[r2SCAN] (100) Ge₅Si surface (P2₁/m), 13.8 Å thick hydrogen-passivated film: electron affinity = 3.52 eV
[PBEsol] DyTlSe2 (R-3m): volume = 27.7 Å³ per atom
[r2SCAN] Ca₂RuIrO₆ (C2/m): volume = 11.3 Å³ per atom
[LDA] SrMgAl4 (P6/mmm) (remark: doubtful: it includes the strain energy of another functional's geometry): formation energy = -0.15 eV per atom
[PBEsol] (001) Ba₂IrO₄ surface (I4/mmm), 6.6 Å thick film: density of states within about 0.2 eV of the Fermi level = 0.518 states/eV per atom
[PBEsol] Zr₅Ga₂C₃ (C2/m), Ta substitutional on Zr (site 1 of 3), 1 in every 15 substituted (remark: doubtful: it relaxed to a cell whose proportions differ from the given one's by over 8%): density of states within about 0.4 eV of the Fermi level = 0.337 states/eV per atom
[PBEsol] (100) PtGeS surface (Pca2₁), 8.8 Å thick film: mean distance to the nearest neighbour = 2.319 Å, distance between the film's outermost nuclei = 7.241 Å, shortest distance between two atoms = 2.287 Å
[r2SCAN+D3(BJ)-ATM] In₈Al₁₅GeP₂₄ (R3): largest spin moment on one atom = 0.145 μB
[HSE06] MgNi₄O₈ (R3̄m), Ag substitutional on Ni (site 2 of 2), 1 in every 8 substituted (remark: doubtful: the moment doesn't fit the electron count, so bands are partly filled on this k-mesh): calculated widest gap near the Fermi level = 0.551 eV, calculated gap between filled and empty levels = 0.000 eV, net spin moment of the cell = 3.5 μB, largest spin moment on one atom = 1.717 μB
[MACE-MPA-0 (machine-learned potential)] KBO2 (R-3c), Sn substituting for B, 1 in 12: substitution energy = 4.61 eV
[PBEsol] SrAu2Ag2 (I4/mmm), (100) surface, 4.1 Å film: work function = 3.82 eV
[r2SCAN] Ba₂PdGe (R3m): formation energy = -0.67 eV per atom
[SevenNet-0 (machine-learned potential)] Ta₂CrB₆ (P6/mmm), Al substitutional on B (site 1 of 2), 1 in every 24 substituted: substitution energy = 3.16 eV
[r2SCAN] (110) Ti₂TaZn surface (P4/mmm), 6.8 Å thick film (remark: doubtful: the cells may differ in a second way, such as a distortion that only some of them made, so their differences needn't come from the stated change): surface energy = 2.12 J/m²
[optB88-vdW] SrMgPt₂Zn (I4̄m2), neutral Zn antisite on the Mg site, 25-atom simulation cell: density of states within about 0.4 eV of the Fermi level = 0.353 states/eV per atom
[PBEsol] (010) IrAsTe surface (Pca2₁), 6.2 Å thick film: surface energy = 0.96 J/m²